First-principles data

Within DFT-LDA, perovskite SrTiO3 with 1 Ba for Sr in 4 formula units ((001) film clamped to the lattice of SrMoO3, space group Pm, pseudocubic axes a ≤ b) (remark: the same calculation in r2SCAN+rVV10 missed its lab check; for one orientation of the dopants; the cell is polar, so this may be a frozen ferroelectric's response; r2SCAN+rVV10 missed a lab check of how strain shifts anatase's soft mode; omits the quantum motion that keeps real SrTiO3 non-polar) is found to have a frequency of the soft mode polarized along a of 102 cm⁻¹, a wavenumber of the soft transverse optical phonon polarised along b of 102 cm⁻¹, a soft-mode frequency along the c axis of 98 cm⁻¹, a fractional soft-mode contribution to ε_ion along a of 0.19, a relative contribution of the soft mode to the lattice dielectric constant along b of 0.13 and a soft-mode dielectric strength normalised to the sum over all polar phonons (E ∥ c) of 0.24.

Within HSE06 ΔSCF on r²SCAN geometries, the (P_C + Vac_C) complex in 4H-SiC (4H polytype, charge -1, on the C site with 4 Si at 1.88 to 1.90 Å, atom: C with 4 Si at 1.84 to 2.29 Å, 3.0 Å from the defect) (remark: such values missed their lab check) is found to have a C 1s core-level shift relative to the same site in the perfect crystal of -1.14 eV and a C 1s core-level shift with respect to the site-averaged pristine bulk value of -1.17 eV.

Within scalar-relativistic MP2, a pair of neutral Ga and Tc atoms in vacuum (lowest-energy state found, zero impact parameter, as a function of c.m. collision energy) (remark: not checked against measurements) is found to have a r_min at 1 eV of 1.875 Å, a r_min at 3 eV of 1.760 Å, a r_min at 10 eV of 1.567 Å, a r_min at 30 eV of 1.345 Å, a r_min at 100 eV of 1.075 Å and a r_min at 300 eV of 0.837 Å.

The reaction [C4H7O2]* + HfCl4 → Cl* + [C4H7O2]HfCl3 at a full inhibitor layer of butanoic acid (bound by nPrCOOH + NH2* → C4H7O2* + NH3; 4.3 per nm²), less one molecule per cell, on amorphous Si3N4 with 4.3 NH2 and 4.3 NH per nm² (1.16 nm² cell, gas at 10 Pa) was studied in transition-state theory on HSE06-D3(BJ)//r²SCAN+rVV10 (remark: not checked against measurements; an unconfirmed saddle; its edge-sharing tetrahedra may be unusually reactive; one patch of a glass that a learned potential made; the slab has a lower form; with estimated vibrations), where its log10 of the rate constant from the adsorbed state in s⁻¹ at 250 °C equals -6.4.

a free-standing (110) slab of tetragonal (P42/nmc) HfO₂ with 6 cation layers (3.6 × 3.6 × 5.2 Å cell setting, each surface with 1 × (2 N in place of 3 O) per 26 Å² cell) was studied in r²SCAN on r²SCAN+rVV10 geometries (remark: not checked against measurements; it may have no barrier to the lower form; the bare film was held to its symmetry; only metastable), where its reaction energy per 3 O replaced by 2 N in the bare film, consuming NH₃ and releasing H₂O (negative if favorable) equals 4.809 eV.

Within r2SCAN meta-GGA, a free-standing 0.43 nm diameter [010] nanowire of NiSi (space group Pnma) (4 atoms per repeat, as Ni2Si2) is found to have a bond deficit of the ideal cut normalised to the bulk bond count (r_cut = 2.72 Å) of 56 % and a proportion of under-coordinated atoms in the unrelaxed, as-cut geometry of 100 %.

The point defect Hᵢ in baddeleyite (ZrO₂) (q = +1, defect density 1×10²⁰ cm⁻³, without phonon-carrier scattering, orientational average) was studied in PBEsol (partly with r²SCAN force constants) + T-matrix and Boltzmann transport (remark: the same calculation in r2SCAN missed its lab check on dopants that give free carriers; the defect's scattering is probably a little low; the host's anharmonic force constants fit less well than usual), where its decrease in the lattice contribution to the thermal conductivity at 300 K equals 3.7 % and its additional thermal resistivity at 300 K equals 3.6 m K/kW.

An In atom (neighbours O at 2.03, 2.03, 2.15 and 2.24 Å; nearest metal Zn at 3.01 Å; 2.07 Å from the defect) at an O vacancy (charge +1; the missing O was bonded to 1 In, 1 Ga and 1 Zn; nearest metals Ga at 1.7 Å, Zn at 2.0 Å, In at 2.1 Å, In at 3.3 Å and Zn at 3.4 Å) in amorphous oxide with a metal composition of In:Ga:Zn = 2:1:2 was studied in LAK on r²SCAN geometries (remark: a learned potential made the glass; the structure isn't a minimum in HSE06; this form is never the stable one in HSE06), where its s contribution to the local spin moment in the PAW sphere equals 0.004 electrons, its p-projected spin density integrated over the atomic PAW sphere equals 0.019 electrons and its d spin density integrated over the atom's PAW sphere equals 0.011 electrons.

The etch step (*O)2Si(OH)2 + H2O(g) → (*O)Si(OH)3 + *OH (H2O breaking the Si-O back bond; once the site has reacted with 1 H2O) on α-cristobalite SiO2(101) with 4.9 single silanols per nm² (1.63 nm² cell) was studied in HSE06-D3(BJ)//r²SCAN+rVV10, where its calculated pre-reaction bandgap of the thin slab with surface states equals 7.73 eV, its highest occupied orbital energy of the initial slab on the absolute vacuum scale equals -9.36 eV, its slab conduction band minimum (CBM) including surface states, relative to vacuum, before reaction equals -1.63 eV, its calculated band gap of the thin slab at the transition state, including surface states equals 7.47 eV and its calculated energy gap E_g of the thin slab with its surface states after reaction, before product desorption equals 7.53 eV.

Within PBE0-D3(BJ)//ωB97X-D3(BJ), gaseous SiCpH (name: (cyclopentadienyl)hydridosilicon) (remark: not checked against measurements) is found to have a vertical ionization potential of 8.19 eV, an ionization energy (adiabatic) of 7.27 eV, a vertical electron affinity of 0.23 eV, an EA_ad (rearranged anion structure) of 0.58 eV and a vertical detachment energy of the rearranged negative ion of 1.25 eV.

the reaction CNH* → CN* + H* on Si-terminated tetragonal WSi2(112) was studied in RPBE//rev-vdW-DF2 (remark: not checked against measurements; the surface itself rearranges), where its ΔE of reaction with adsorbates at infinite separation equals -0.70 eV.

Within r²SCAN-D4//ωB97X-D3(BJ), gaseous WCp(CO) (name: carbonyl(cyclopentadienyl)tungsten) (remark: not checked against measurements; a ground state's spin is unsure) is found to have a vertical ionization potential of 7.09 eV, an ionization energy (adiabatic) of 6.59 eV and a vertical electron affinity of 0.52 eV.

the dissociation of adsorbed ZnCl₂ into adsorbed ZnCl and Cl on Zn-precovered Rh(111) (11.9 Zn atoms per nm²) (A = 1.01 nm²) was studied in harmonic transition-state theory on RPBE//rev-vdW-DF2 (remark: the surface itself rearranges; the layer rearranges into a higher form than its reference, and a lower one may exist), where its log10 k_b (s⁻¹ per site, unit coverages) at 300 °C equals 11.1.

An O atom (bonded to 2 In and 1 Ga; 3.90 Å from the defect) at interstitial H (charge -1; as a hydroxyl; nearest metals In at 2.6 Å, In at 2.8 Å, Ga at 2.9 Å, Ga at 3.0 Å and Ga at 3.4 Å) in In-Ga-O in the amorphous phase (In:Ga at. ratio 1:2) was studied in r2SCAN meta-GGA (remark: not checked against measurements; a learned potential made the glass; metals trap two of the electrons, and in HSE06 such forms are almost never as stable as charge +1; without the cell's charged background, about 0.2 eV higher per unit of positive charge; with the core hole its sign may differ), where its initial-state O 1s core-level shift (CLS) from the mean O binding energy in the defect-free film equals 0.01 eV and its initial-state O 1s core-level binding energy shift relative to the same atom in the defect-free structure equals -0.21 eV.

the reaction Al(CH3)3* + IrF6* → Al(CH3)3F* + IrF5* on Al/Ir-terminated IrAl(110) was studied in harmonic transition-state theory on rev-vdW-DF2 (remark: this method missed its lab check on barriers; the barrier may be far too high, as the path may not begin at the reactant's lowest pose; only an estimate, as no saddle converged), where its log10 k_b (s⁻¹ per site, unit coverages) at 300 °C equals -18.0.

The point defect Si_Ni in NiAl (space group Pm-3m) was studied in r2SCAN meta-GGA, where its point-defect relaxation volume from a 216-site supercell calculation equals 4.6 Å3, its minimum interatomic distance between the defect atom and Al equals 2.57 Å and its net atomic charge of the Si defect atom from Bader analysis equals -1.77 e.

Within rev-vdW-DF2//r²SCAN+rVV10, the reaction Si2H5* → SiH2* + SiH3* (decomposition of an adsorbed fragment; the group's SiH3 moves to a surface Si atom that is three or more bonds from its site, and its Si atom bonds to a surface Si atom that is two bonds from its site) at the two atoms of one dimer (Si-Si2H5 and Si-H) on otherwise clean Si(001)-2×1 (2.36 nm² cell) (remark: not checked against measurements; a state with two lone dangling bonds may have a lower, spin-polarized form; other bonds change too) is found to have an energy change of the reaction of -0.40 eV.

the gas-phase ion-pair formation e⁻ + YFCl2 → YCl2⁺ + F⁻ + e⁻ was studied in CCSD(T)//ωB97X-D3(BJ) (remark: not checked against measurements), where its 0 K thermochemical limit for the reaction equals 10.13 eV.

An O atom (bonded to 2 In and 1 Ga; 2.56 Å from the defect) at interstitial H (charge -1; as H on metal; nearest metals In at 1.9 Å, In at 2.0 Å, Ga at 2.6 Å, In at 2.9 Å and Ga at 3.4 Å) in In-Ga-O in the amorphous phase (In:Ga at. ratio 1:1) was studied in r2SCAN meta-GGA (remark: such values missed their lab check; a learned potential made the glass; usually not the lowest form at this charge; includes a lasting rearrangement of the glass), where its ¹⁷O quadrupolar coupling constant C_Q equals 5.59 MHz and its electric field gradient asymmetry parameter equals 0.46.

gaseous Co(MeCp)H⁻ (triplet, anion of: hydrido(methylcyclopentadienyl)cobalt) was studied in ωB97X-D3(BJ), where its Hirshfeld charge on Co equals -0.17 e, its net Hirshfeld charge on the C₅H₄Me ligand equals -0.57 e, its Hirshfeld charge on the terminal H atom bonded to the central Co equals -0.26 e, its Hirshfeld spin population on the Co atom equals 1.92, its Hirshfeld spin population on the MeCp ligand equals 0.06 and its Hirshfeld atomic spin population of the lone hydrogen atom on the central cobalt equals 0.01.

A Zn atom (neighbours O at 1.90, 1.91 and 2.03 Å; H at 1.80 Å; nearest metal Ga at 3.07 Å; 1.8 Å from the defect) at an O vacancy holding one H (charge +1; as H on metal; the missing O was bonded to 1 In, 1 Ga and 1 Zn; nearest metals Zn at 1.9 Å, Ga at 2.0 Å, In at 2.2 Å, Ga at 2.6 Å and Ga at 2.9 Å) in InGaZnO₄ with an amorphous structure was studied in r2SCAN meta-GGA (remark: not checked against measurements; a learned potential made the glass; without the cell's charged background, about 0.2 eV higher per unit of positive charge; with the core hole its sign may differ), where its initial-state Zn 1s core-level shift (CLS) from the mean Zn binding energy in the defect-free film equals 0.56 eV and its initial-state Zn 1s core-level binding energy shift relative to the same atom in the defect-free structure equals 0.81 eV.

Within r2SCAN meta-GGA, the point defect Al_Mo in alpha-MoSi₂ (remark: not checked against measurements) is found to have a defect relaxation volume of 3.3 Å3, a rate of change of formation energy with (001) in-plane biaxial tensile strain of -122 meV/% and a dE_f/dε (uniaxial stress ∥ [100], tensile ε > 0) of -46 meV/%.

Within PBE0-D3(BJ)//ωB97X-D3(BJ), the reaction NbO(NH₂)₂(g) + e⁻ → NbO(NH₂)(g) + NH₂⁻(g) (remark: not checked against measurements) is found to have a 0 K thermochemical limit for the reaction of 3.88 eV.

The reaction Hf* + 4 F* + 2 HNMe2(g) → Hf vacancy + HfF2(NMe2)2(g) + 2 HF(g) at a top Hf atom (originally bonded to 6 F) on amorphous HfF₄ model (cell area 1.39 nm²) was studied in r²SCAN+rVV10 (remark: this method missed its lab check on which materials etch; one site of one small amorphous model), where its energy change of the overall reaction per etched atom equals 5.25 eV.

Within DD-PBE0, an O vacancy holding two H in amorphous In-Ga-Zn oxide (In:Ga:Zn = 3:1:2) (remark: a learned potential made the glass; not checked against measurements; in r2SCAN it would probably ionise first at some sites; a larger cell would probably lower r2SCAN's barrier at some sites) is found to have a σ over sites of the lowest single-hop ΔE‡ for 2 M–H → M–H + OH at q = 0 of 0.26 eV.

MeNH2 adsorbed on amorphous Al2O3 with 7.2 OH per nm² (molecularly adsorbed at 0.90 per nm²) was studied in r²SCAN+rVV10 (remark: one small patch, and a learned potential made the glass; the surface is metastable, as it has a lower form), where its net Bader charge of the adsorbate equals 0.03 e and its adsorption-induced change in vacuum level, ΔE_vac equals -0.75 eV.

SrNiIn₄ (space group Cmcm) (r2SCAN-optimized geometry with lattice parameters a < c < b) was studied in HSE06 + Boltzmann transport with a constant relaxation time (remark: the same calculation in r2SCAN missed its lab check on Hall coefficients for a constant mean free path), where its low-field Hall coefficient R_0 for H ∥ a at T = 295 K equals -1.01 ×10⁻¹⁰ m³/C, its weak-field ordinary Hall coefficient at 295 K with the magnetic field along the b axis equals 0.701 ×10⁻¹⁰ m³/C, its initial slope dρ_H/dB of the ordinary Hall resistivity at 295 K for B ∥ c (negative if electron-like) equals 1.67 ×10⁻¹⁰ m³/C and its direction-averaged ordinary low-field Hall coefficient R_H at 295 K (negative for electrons) equals 0.454 ×10⁻¹⁰ m³/C.

the gas-phase EI fragmentation pathway ZnCl₂(CO) + e⁻ → [ZnCl₂]⁺ + CO + 2e⁻ was studied in PBE0-D3(BJ)//ωB97X-D3(BJ) (remark: not checked against measurements), where its 0 K thermochemical limit for the reaction equals 11.62 eV.

the gas-phase abstraction Rh(Me-amd)(CO)2 + OH → Rh(CH3NC(CH3)NCH2)(CO)2 + H2O (Me-amd: N,N'-dimethylacetamidinate) was studied in ωB97M-V//ωB97X-D3(BJ) (remark: this method missed its lab check on transition metals' reaction enthalpies), where its heat of reaction ΔH at 298 K equals -132.7 kJ mol⁻¹, its reaction free energy ΔG at 100 °C and 1 bar equals -130.4 kJ mol⁻¹, its reaction free energy ΔG at 200 °C and 1 bar equals -130.1 kJ mol⁻¹, its reaction free energy ΔG at 300 °C and 1 bar equals -130.0 kJ mol⁻¹ and its reaction free energy ΔG at 400 °C and 1 bar equals -129.9 kJ mol⁻¹.

the gas-phase reaction Nb3F15 → 3 NbF5 was studied in RPBE//PBE0-D3(BJ) (remark: not checked against measurements), where its ΔH_d at 298 K (dissociation) equals 46.0 kJ mol⁻¹.

the gas-phase dissociative ionization e⁻ + In(allyl)2 → In(allyl) + allyl⁺ + 2 e⁻ was studied in ωB97M-V//ωB97X-D3(BJ) (remark: not checked against measurements; a structure keeps a stray imaginary mode), where its 0 K thermochemical limit for the reaction equals 8.31 eV.

Within r²SCAN+rVV10, a single Ru adatom on the W_0.75Cr_0.25 top layer of W(110) (remark: not checked against measurements; the slab's magnetism may be an artefact; the added element's arrangement is assumed) is found to have an E_a for hopping along the fast-diffusion direction of 0.848 eV.